formula, space group, case, theory, remark, result
Cu₂SiTeS₂, #36, (110) slab, r²SCAN, -, surface energy γ 0.4 J/m2
CrSr₃N₄, #61, -, r²SCAN, -, bulk elastic modulus 72 GPa
Fe₂YSi₂, #139, -, r²SCAN, -, theoretical density 5.47 g/cm^3; ΔE vs. competing phases -33 meV/atom; cohesive energy 5.14 eV/atom; DOS at EF 0.27 per eV per atom
Ti₂Zr₂C₃, #12, (001) slab, the study of adsorption in HSE06+D4 (starting from r2SCAN's structures), -, HSE06+D4 adsorption energy of hydrogen -1.60 eV; HSE06+D4 adsorption energy of nitrogen -2.72 eV; ΔE_H* − ΔE_N* at the HSE06-D4 level 1.12 eV
tetragonal dimolybdenum boride, #140, (332) slab, r²SCAN, -, surface energy γ 3.3 J/m2
RuIn₁₇Se₂₇, #1, -, r2SCAN+rVV10, -, formation energy -0.6 eV/atom
BaNi₃V₂O₁₀H₂, #166, -, r2SCAN+U, -, max. atomic moment 1.67 μB; saturation magnetic polarisation Js 0.00 T; energy by which FM order is favored over the best competing order -1 meV per magnetic atom
Ni3Si4, C2/m, (20-1) surface, r²SCAN, "on (20−1), S next to Ni and Si, H to Si", DFT-r2SCAN energy of side-by-side H₂S dissociation products -1.18 eV